Simulation summary

When Cu2SiO4 (space group I-42d) is calculated with WC, the density of states N(E) averaged over approximately E_F ± 0.4 eV is 0.854 states/eV per atom, the spin polarization near the Fermi level is -20.93 % and the maximum local spin moment is 0.303 μ_B.

We ran DFT (PBEsol) on NbRuIr (space group P63/mmc) and found that its C33 is 514.0 GPa, its C44 is 57.05 GPa, its direction-averaged Drude plasma frequency is 4.280 eV, its ab-plane unscreened plasma frequency is 4.114 eV, its c-axis Drude plasma frequency is 4.592 eV and its (ρλ)_avg over directions is 13.33 10⁻¹⁶ Ω m².